Within HSE06 hybrid DFT, Sc3Zn2CdGa3O12 (Cm) (-2% uniaxial strain along [010]) is found to have a calculated band gap of 3.88 eV.
HfZr2O6 (#71) was studied in DFT (PBE), where its calculated band gap equals 3.48 eV.